compound & space group & method & remark & formation energy [eV per atom] \\
\hline
Cs$_2$SiCl$_6$ & Fm-3m & r2SCAN+rVV10 & doubtful: it includes the strain energy of another functional's geometry & -1.9 \\